Al(CH3CH(CH2)CH3)3 adsorbed on Al-terminated RuAl(100) precovered with 22.3 Ru per nm², surface cell area 1.61 nm²; rev-vdW-DF2 (remark: a bond is so stretched that an adsorbate may be little more than its pieces; an adsorbed state may be short-lived; it may split as it lands; the search may have missed a lower arrangement of the layer); d_min(Al–Ru), adsorbate Al to surface Ru 2.59 Å; d_min(C–Ru), adsorbate C to surface Ru 2.16 Å; d_min(H–Ru), adsorbate H to surface Ru 1.91 Å; maximum Al-C bond length within the adsorbate 2.38 Å; longest C–C bond in the adsorbed species 1.55 Å; maximum C-H bond length within the adsorbate 1.16 Å